When trigonal NaLiNpBr6 (space group P-31c) is calculated with r2SCAN+rVV10 shifted to the HSE06 gap, the onset of direct absorption at 1 per μm is 3.11 eV, the calculated onset above band gap is 0.08 eV, the onset of direct absorption at 10 per μm is 3.73 eV, the direct absorption at 589 nm is 0.00 per μm and the efficiency of an ideal solar cell 0.5 μm thick by direct absorption is 2.0 %.

When triclinic C10H9CdNO8 (space group P-1) is calculated with r2SCAN+rVV10 shifted to the HSE06 gap, the onset of direct absorption at 1 per μm is 4.17 eV, the calculated onset above band gap is 0.05 eV, the onset of direct absorption at 10 per μm is 4.23 eV, the direct absorption at 589 nm is 0.00 per μm and the efficiency of an ideal solar cell 0.5 μm thick by direct absorption is 0.0 %.

When triclinic C20H28Br2N8 (space group P-1) is calculated with r2SCAN+rVV10 shifted to the HSE06 gap, the onset of direct absorption at 1 per μm is 3.81 eV, the calculated onset above band gap is 0.03 eV, the onset of direct absorption at 10 per μm is 3.83 eV, the direct absorption at 589 nm is 0.00 per μm and the efficiency of an ideal solar cell 0.5 μm thick by direct absorption is 0.2 %.

When monoclinic LiUIBr4 (space group C2/m) is calculated with r2SCAN+U shifted to the HSE06 gap, the onset of direct absorption at 1 per μm is 3.02 eV, the calculated onset above band gap is 0.26 eV, the onset of direct absorption at 10 per μm is 3.59 eV, the direct absorption at 589 nm is 0.00 per μm and the efficiency of an ideal solar cell 0.5 μm thick by direct absorption is 4.2 %.

We ran r2SCAN+rVV10 shifted to the HSE06 gap on monoclinic C17H17ClIN3O (space group Cc) and found that its onset of direct absorption at 1 per μm is 3.63 eV, its calculated onset above band gap is 0.02 eV, its onset of direct absorption at 10 per μm is 4.61 eV, its direct absorption at 589 nm is 0.00 per μm and its efficiency of an ideal solar cell 0.5 μm thick by direct absorption is 0.6 %.

When orthorhombic BaGd2NiO5 (space group Immm) is calculated with r2SCAN+U shifted to the HSE06 gap, the onset of direct absorption at 1 per μm is 4.46 eV, the calculated onset above band gap is 0.87 eV, the onset of direct absorption at 10 per μm is 4.99 eV, the direct absorption at 589 nm is 0.00 per μm and the efficiency of an ideal solar cell 0.5 μm thick by direct absorption is 0.0 %.

We ran r2SCAN+rVV10 shifted to the HSE06 gap on triclinic C3H14AgClN6OS3 (space group P-1) and found that its onset of direct absorption at 1 per μm is 4.15 eV, its calculated onset above band gap is 0.04 eV, its onset of direct absorption at 10 per μm is 4.59 eV, its direct absorption at 589 nm is 0.00 per μm and its efficiency of an ideal solar cell 0.5 μm thick by direct absorption is 0.0 %.

When monoclinic CsKMoO4 (space group P2_1/m) is calculated with r2SCAN shifted to the HSE06 gap, the onset of direct absorption at 1 per μm is 6.25 eV, the calculated onset above band gap is 0.09 eV, the onset of direct absorption at 10 per μm is 6.30 eV, the direct absorption at 589 nm is 0.00 per μm and the efficiency of an ideal solar cell 0.5 μm thick by direct absorption is 0.0 %.

When triclinic C16H20Gd2O20S2 (space group P-1) is calculated with r2SCAN+rVV10 shifted to the HSE06 gap, the onset of direct absorption at 1 per μm is 4.78 eV, the calculated onset above band gap is 0.03 eV, the onset of direct absorption at 10 per μm is 5.09 eV, the direct absorption at 589 nm is 0.00 per μm and the efficiency of an ideal solar cell 0.5 μm thick by direct absorption is 0.0 %.

When K2NdAcO4 (space group P2/m) is calculated with r2SCAN shifted to the HSE06 gap (remark: 4f levels left out), the onset of direct absorption at 1 per μm is 4.97 eV, the calculated onset above band gap is 0.30 eV, the onset of direct absorption at 10 per μm is 5.49 eV, the direct absorption at 589 nm is 0.00 per μm and the efficiency of an ideal solar cell 0.5 μm thick by direct absorption is 0.0 %.

We ran r2SCAN+U+rVV10 shifted to the HSE06 gap on HgMn4Br8 (space group R-3m) and found that its onset of direct absorption at 1 per μm is 3.93 eV, its calculated onset above band gap is 0.77 eV, its onset of direct absorption at 10 per μm is 4.56 eV, its direct absorption at 589 nm is 0.00 per μm and its efficiency of an ideal solar cell 0.5 μm thick by direct absorption is 0.5 %.

We ran r2SCAN+rVV10 shifted to the HSE06 gap on monoclinic C7H7N5 (space group P2_1/c) and found that its onset of direct absorption at 1 per μm is 3.54 eV, its calculated onset above band gap is 0.05 eV, its onset of direct absorption at 10 per μm is 3.70 eV, its direct absorption at 589 nm is 0.00 per μm and its efficiency of an ideal solar cell 0.5 μm thick by direct absorption is 1.1 %.

When rhombohedral GaSb3(PO4)6 (space group R3) is calculated with r2SCAN shifted to the HSE06 gap, the onset of direct absorption at 1 per μm is 5.56 eV, the calculated onset above band gap is 0.66 eV, the onset of direct absorption at 10 per μm is 5.86 eV, the direct absorption at 589 nm is 0.00 per μm and the efficiency of an ideal solar cell 0.5 μm thick by direct absorption is 0.0 %.

We ran r2SCAN shifted to the HSE06 gap on hexagonal KPuO2(CO3) (space group P6_3/mmc) and found that its onset of direct absorption at 1 per μm is 5.56 eV, its calculated onset above band gap is 1.02 eV, its onset of direct absorption at 10 per μm is 7.30 eV, its direct absorption at 589 nm is 0.00 per μm and its efficiency of an ideal solar cell 0.5 μm thick by direct absorption is 0.0 %.

When kieserite-type CoSeO4·H2O is calculated with r2SCAN+U shifted to the HSE06 gap, the onset of direct absorption at 1 per μm is 4.93 eV, the calculated onset above band gap is 0.48 eV, the onset of direct absorption at 10 per μm is 5.58 eV, the direct absorption at 589 nm is 0.00 per μm and the efficiency of an ideal solar cell 0.5 μm thick by direct absorption is 0.0 %.

When triclinic C10H10CuN6O6 (space group P-1) is calculated with r2SCAN+rVV10 shifted to the HSE06 gap, the onset of direct absorption at 1 per μm is 3.93 eV, the calculated onset above band gap is 0.25 eV, the onset of direct absorption at 10 per μm is 4.41 eV, the direct absorption at 589 nm is 0.00 per μm and the efficiency of an ideal solar cell 0.5 μm thick by direct absorption is 0.1 %.

We ran r2SCAN+rVV10 shifted to the HSE06 gap on monoclinic Tl2HfI4Cl2 (space group C2/m) and found that its onset of direct absorption at 1 per μm is 3.26 eV, its calculated onset above band gap is 0.34 eV, its onset of direct absorption at 10 per μm is 3.48 eV, its direct absorption at 589 nm is 0.00 per μm and its efficiency of an ideal solar cell 0.5 μm thick by direct absorption is 2.9 %.

When Cs2Sb2O5 (space group P1) is calculated with r2SCAN shifted to the HSE06 gap, the onset of direct absorption at 1 per μm is 4.84 eV, the calculated onset above band gap is 0.16 eV, the onset of direct absorption at 10 per μm is 4.91 eV, the direct absorption at 589 nm is 0.00 per μm and the efficiency of an ideal solar cell 0.5 μm thick by direct absorption is 0.0 %.

We ran r2SCAN+U+rVV10 shifted to the HSE06 gap on monoclinic TlCaMnCl5 (space group C2/c) and found that its onset of direct absorption at 1 per μm is 5.42 eV, its calculated onset above band gap is 0.03 eV, its onset of direct absorption at 10 per μm is 5.78 eV, its direct absorption at 589 nm is 0.00 per μm and its efficiency of an ideal solar cell 0.5 μm thick by direct absorption is 0.0 %.

We ran r2SCAN shifted to the HSE06 gap on tetragonal Li2CaTa2O7 (space group I4/mmm) and found that its onset of direct absorption at 1 per μm is 4.90 eV, its calculated onset above band gap is 1.24 eV, its onset of direct absorption at 10 per μm is 5.10 eV, its direct absorption at 589 nm is 0.00 per μm and its efficiency of an ideal solar cell 0.5 μm thick by direct absorption is 0.0 %.

We ran r2SCAN shifted to the HSE06 gap on orthorhombic CsGdZnO3 (space group Cmcm) and found that its onset of direct absorption at 1 per μm is 4.59 eV, its calculated onset above band gap is 0.21 eV, its onset of direct absorption at 10 per μm is 5.75 eV, its direct absorption at 589 nm is 0.00 per μm and its efficiency of an ideal solar cell 0.5 μm thick by direct absorption is 0.0 %.

When rhombohedral CaAl2GeO6 (space group R-3) is calculated with r2SCAN shifted to the HSE06 gap, the onset of direct absorption at 1 per μm is 6.72 eV, the calculated onset above band gap is 0.11 eV, the onset of direct absorption at 10 per μm is 7.15 eV, the direct absorption at 589 nm is 0.00 per μm and the efficiency of an ideal solar cell 0.5 μm thick by direct absorption is 0.0 %.

When CuZnSi2O6 (space group C2/c) is calculated with r2SCAN shifted to the HSE06 gap, the onset of direct absorption at 1 per μm is 4.04 eV, the calculated onset above band gap is 0.10 eV, the onset of direct absorption at 10 per μm is 5.26 eV, the direct absorption at 589 nm is 0.00 per μm and the efficiency of an ideal solar cell 0.5 μm thick by direct absorption is 0.0 %.

When RbAgCdBr4 (space group P21/m) is calculated with r2SCAN+rVV10 shifted to the HSE06 gap, the onset of direct absorption at 1 per μm is 3.70 eV, the calculated onset above band gap is 0.18 eV, the onset of direct absorption at 10 per μm is 4.78 eV, the direct absorption at 589 nm is 0.00 per μm and the efficiency of an ideal solar cell 0.5 μm thick by direct absorption is 0.5 %.